Q: What does r2SCAN meta-GGA give for Ta2MgO6 (space group P321, trigonal)?
A: The average on-site harmonic force constant for magnesium is 186 N/m, the average on-site harmonic force constant for tantalum is 506 N/m and the average on-site harmonic force constant for oxygen is 241 N/m.

Q: What does r2SCAN meta-GGA give for delafossite ScAgO2 (space group R-3m, rhombohedral)?
A: The vibrational Helmholtz free energy at 50 K is 58 meV/atom, the vibrational Helmholtz free energy at 100 K is 55 meV/atom, the vibrational Helmholtz free energy at 200 K is 43 meV/atom, the vibrational Helmholtz free energy at 298 K is 23 meV/atom, the vibrational Helmholtz free energy at 600 K is -76 meV/atom and the vibrational Helmholtz free energy at 1000 K is -265 meV/atom.

Q: What does r2SCAN meta-GGA give for HfIn2O5 (space group Pnma, orthorhombic) (at 300 kelvin)?
A: The frequency at 50% cumulative lattice thermal conductivity is 48 cm-1 and the frequency at 90% cumulative lattice thermal conductivity is 290 cm-1.

Task: estimate the r2SCAN meta-GGA result for In3O3N (space group R-3m, rhombohedral) (at 600 kelvin).
Answer: frequency below which phonons contribute 50% of κL in 100 nm grains 70 cm-1 and frequency below which phonons contribute 90% of κL in 100 nm grains 172 cm-1

Q: What does r2SCAN and r2SCAN+rVV10 give for BaSnOTe (space group Pnma)?
A: The optical dielectric constant is 9.30, the ionic dielectric constant ε_ion is 23.4, the optical index n is 3.05, the optical birefringence is 1.107, the below-bandgap Fresnel reflectance is 0.256 and the optical polarizability is 19.5 Å³ per formula unit.

Task: estimate the r2SCAN+rVV10 result for ErCsS2 (space group R-3m, rhombohedral) (at 600 kelvin).
Answer: lattice thermal conductivity (κl) along [100] 2.1 W m⁻¹ K⁻¹, κph ∥ b 2.1 W m⁻¹ K⁻¹ and lattice thermal conductivity along the c axis 1.4 W m⁻¹ K⁻¹

Q: What does r2SCAN meta-GGA give for CsCl-type TlNd (remark: without LO-TO splitting)?
A: The highest optical phonon frequency at Γ is 77 cm-1.

Q: What does r2SCAN+U give for CrMgAgF6 (space group P-31c, trigonal) (at 600 kelvin)?
A: The lattice contribution to the thermal conductivity along a within one grain of size 100 nm is 1.5 W m⁻¹ K⁻¹, the lattice thermal conductivity κL of an individual 100 nm crystallite along the b axis is 1.5 W m⁻¹ K⁻¹ and the lattice contribution to the thermal conductivity along c within one grain of size 100 nm is 0.66 W m⁻¹ K⁻¹.

Task: estimate the r2SCAN meta-GGA result for ordered BeSe0.5S0.5 (space group P-4m2, tetragonal).
Answer: powder SHG coefficient 2.66 pm/V, maximum second-order NLO coefficient d for co-polarized fundamental and SH waves 3.63 pm/V and nonlinear optical Miller delta δM 0.034 pm/V

Task: estimate the HSE06 + spin-orbit coupling result for conduction-band electrons in Y2SrO4 (space group Fd-3m, cubic).
Answer: maximum power factor divided by relaxation time at 300 K 2.7 ×10¹⁰ W/(m K² s), maximum power factor divided by relaxation time at 600 K 11 ×10¹⁰ W/(m K² s) and maximum power factor divided by relaxation time at 900 K 25 ×10¹⁰ W/(m K² s)

Task: estimate the r2SCAN meta-GGA result for nantokite (CuCl).
Answer: strongest infrared line wavenumber 156 cm-1, maximum IR mode intensity 136 km/mol, sum of infrared (IR) band intensities 136 km/mol and highest polar LO phonon frequency 194 cm-1
Experiment gives it a zone-centre LO phonon of 202 cm⁻¹ (approximate).

Task: estimate the r2SCAN meta-GGA result for Al2ZnS4 (space group Fd-3m, cubic).
Answer: specific heat capacity at constant volume cV (T = 298 K) 0.610 J/g·K